monoclinic hafnium(IV) oxide [P2_1/c], Os_Hf, charge +1, spin 3/2, about C1 symmetry, nucleus: O with 1 Os at 2.05 Å and 3 Hf at 2.18 to 2.33 Å, 2.05 Å from the atom with the most spin | PBEsol on HSE06 geometries | Fermi contact hyperfine coupling a_iso of ¹⁷O -2.85 MHz | ¹⁷O anisotropic HFCC A_aniso (A∥ = A_iso + 2A_aniso) 2.71 MHz | quadrupolar coupling constant χ of oxygen-17 -3.08 MHz | atomic spin population (Voronoi partitioning) 0.103 electrons
periclase (magnesium monoxide), F_O-F_O, charge +1, spin 1/2, about D2h symmetry, nucleus: O with 6 Mg at 2.09 to 2.12 Å, 3.64 Å from the atom with the most spin, mean of 8 alike | PBEsol on HSE06 geometries (remark: this charge is never the stable one) | Fermi contact hyperfine coupling a_iso of ¹⁷O -20.6 MHz | ¹⁷O anisotropic HFCC A_aniso (A∥ = A_iso + 2A_aniso) -0.24 MHz | atomic spin population (Voronoi partitioning) 0.005 electrons